DFT results

We ran HSE06 on Be on B's site next to C on N's site in BN (F-43m) (charge -1, spin 1/2, about C3v symmetry, nucleus: N with 3 B at 1.53 Å and 1 Be at 1.63 Å, 2.76 Å from the atom with the most spin, mean of 3 alike) and found that its net p spin on the atom (in its PAW sphere) is 0.016 electrons.
When the C_O-Nb_Hf associate in baddeleyite-type HfO2 (charge +2, spin 1/2, on the O site with 3 Hf at a mean 2.08 Å, about C1 symmetry, nucleus: O with 3 Hf at 2.05 to 2.11 Å, 2.8 Å from the atom with the most spin) is calculated with HSE06, the net p spin on the atom (in its PAW sphere) is 0.013 electrons.
When the Al_Hf-F_O associate in ordered Hf0.5Zr0.5O2 (Pc) (polar orthorhombic phase, Hf and Zr in alternate (001) planes, charge -1, spin 1/2, on the O site with 2 Hf and 1 Zr at a mean 2.11 Å, about C1 symmetry, nucleus: O with 2 Hf at 2.03 to 2.16 Å and 1 Zr at 2.12 Å, 3.51 Å from the atom with the most spin) is calculated with HSE06, the net p spin on the atom (in its PAW sphere) is 0.015 electrons.
We ran HSE06 on the O_N-V_N associate in alpha-GaN (charge +1, spin 1/2, about Cs symmetry, nucleus: N with 4 Ga at 1.93 to 1.97 Å, 3.61 Å from the atom with the most spin, mean of 2 alike) and found that its net p spin on the atom (in its PAW sphere) is 0.013 electrons.
We ran HSE06 on the Ga_Zr-N_O associate in monoclinic ZrO2 (charge +1, spin 1/2, on the O site with 3 Zr at a mean 2.09 Å, about C1 symmetry, nucleus: N with 1 O at 1.38 Å, 1 Ga at 1.93 Å and 2 Zr at 2.23 to 2.95 Å, part of the defect and with the most spin) (remark: this charge is never the stable one) and found that its net p spin on the atom (in its PAW sphere) is 0.533 electrons.
When the Be_Al-Ca_Al associate in wurtzite AlN (charge -1, spin 1/2, about C1 symmetry, nucleus: Be with 4 N at 1.79 to 1.82 Å, part of the defect, 1.79 Å from the atom with the most spin) is calculated with HSE06, the net p spin on the atom (in its PAW sphere) is -0.006 electrons.
When the Co_i defect in corundum (Al2O3) (charge 0, spin 1/2, about C1 symmetry, nucleus: O with 4 Al at 1.84 to 1.94 Å, 2.53 Å from the atom with the most spin) is calculated with HSE06 (remark: this charge is never the stable one), the net p spin on the atom (in its PAW sphere) is -0.018 electrons.
We ran HSE06 on the P_Si-V_O associate in zircon (ZrSiO4) (charge 0, spin 1/2, about Cs symmetry, nucleus: O with 1 Si at 1.63 Å and 2 Zr at 2.12 to 2.28 Å, 5.77 Å from the atom with the most spin) and found that its net p spin on the atom (in its PAW sphere) is 0.002 electrons.
We ran HSE06 on the N_O-V_Mg associate in MgO (Fm-3m) (charge 0, spin 1/2, about Cs symmetry, nucleus: O with 5 Mg at 1.99 to 2.06 Å, 2.99 Å from the atom with the most spin) (remark: this charge is never the stable one) and found that its net p spin on the atom (in its PAW sphere) is 0.018 electrons.
We ran HSE06 on the Ca_Ga-N_O associate in β-Ga2O3 (charge +3, spin 1/2, on the O site with 3 Ga at a mean 1.91 Å and the Ga site with 6 O at a mean 2.00 Å, about C1 symmetry, nucleus: N with 2 O at 1.33 to 1.36 Å and 1 Ga at 2.24 Å, part of the defect and with the most spin) and found that its net p spin on the atom (in its PAW sphere) is 0.461 electrons.
When the B_Si-P_Si associate in HfSiO4 (I41/amd) (charge -1, spin 1/2, about C1 symmetry, nucleus: O with 1 P at 1.68 Å and 2 Hf at 2.11 to 2.18 Å, 1.68 Å from the atom with the most spin) is calculated with HSE06 (remark: this charge is never the stable one), the net p spin on the atom (in its PAW sphere) is 0.123 electrons.
We ran HSE06 on the Ga_Si-Na_i associate in low quartz (SiO2) (charge +1, spin 1/2, about C1 symmetry, nucleus: O with 1 Si at 1.70 Å and 1 Ga at 1.97 Å, with the most spin) (remark: HSE06, which gave the structure, may spread the hole too far) and found that its net p spin on the atom (in its PAW sphere) is 0.661 electrons.